r2SCAN+rVV10 gives the zircon-type LuVO₄ (101) surface [I4₁/amd, tetragonal] an ionization energy of 6.1 eV.

r²SCAN gives the LaPdO₃ (100) surface [Pnma, orthorhombic] an ionization energy of 5.4 eV.

r2SCAN+rVV10 gives the (100) surface of Sr2Bi2S5 [Pnma] an ionization energy of 5.7 eV.

r²SCAN predicts that the (0001) surface of LaAg3S3 [R-3] has an ionization energy of 5.6 eV.

r²SCAN predicts that the Ba₂MgAsP (001) surface [C2/m, monoclinic] has an ionization energy of 2.8 eV.

r²SCAN gives the Ni₃(BO₃)₂ (011) surface [Pnnm, orthorhombic] an ionization energy of 5.8 eV.

r2SCAN+rVV10 gives the (0001) facet of erniggliite (Tl₂SnAs₂S₆) an ionization energy of 5.2 eV.

r²SCAN gives the LiGaO₂ (010) surface [Pna2₁, orthorhombic] an ionization energy of 6.6 eV.

r²SCAN predicts that the RbAg₃Te₂ (001) surface [C2/m, monoclinic] has an ionization energy of 2.6 eV.

r²SCAN predicts that the Cd₇BeIn₁₆Br₃₂ (10-1) surface [C2/m, monoclinic] has an ionization energy of 5.7 eV.

r2SCAN+U gives the (10-10) surface of Ba3Fe3NbSi2O14 [P321] an ionization energy of 5.6 eV.

r²SCAN gives the stannite-type Cu₂CdGeTe₄ (001) surface an ionization energy of 4.8 eV.

r2SCAN+rVV10 gives the HgIn₂Se₃ (001) surface [C2/m, monoclinic] an ionization energy of 5.7 eV.

r2SCAN+rVV10 gives the (0001) surface of HoHCl2 [P63/mmc] (remark: 4f levels left out) an ionization energy of 7.5 eV.

r²SCAN predicts that the PbHo₂Te₄ (001) surface [P2/m, monoclinic] (remark: 4f levels left out) has an ionization energy of 4.5 eV.

r2SCAN+rVV10 gives the GaAl₄Sb₅ (11-20) surface [R3m, rhombohedral] an ionization energy of 5.0 eV.